First-principles data

Crystal & System & Theory & Effective coordination number of Tb & Mean bond length of terbium atoms [Å] & Effective coordination number of Hf & Mean bond length of hafnium atoms [Å] & Effective coordination number of Zr & Mean bond length of zirconium atoms [Å] \\
\hline
Tb-substituted m-phase Hf$_{0.5}$Zr$_{0.5}$O$_2$ (P21/c) with a Tb cation fraction of 6.25% and a compensating O-vacancy fraction of 1.56% & stress-free, one quasi-random Hf15Zr15Tb2O63 cell & r²SCAN+rVV10 & 6.8 & 2.285 & 6.6 & 2.123 & 6.6 & 2.138 \\